DFT results

| compound | space group | case | functional | remark | result |
|---|---|---|---|---|---|
| cubic NTi | Fm3̄m, cubic | W solute, chemical potentials bounded by the elemental phases or spontaneous vacancy formation, competing compounds not considered | RPBE on r²SCAN geometries | not checked against measurements | equilibrium interstitial diffusion activation energy Q in the Ti-rich limit, measured from its lowest-energy site 9.69 eV; equilibrium interstitial diffusion activation energy Q in the N-rich limit, measured from its lowest-energy site 11.46 eV |
| cubic CTa | Fm3̄m, cubic | Mn solute, chemical potentials bounded by the elemental phases or spontaneous vacancy formation, competing compounds not considered | r²SCAN | not checked against measurements | equilibrium interstitial diffusion activation energy Q in the Ta-rich limit, measured from its lowest-energy site 6.98 eV; equilibrium interstitial diffusion activation energy Q in the C-rich limit, measured from its lowest-energy site 7.61 eV |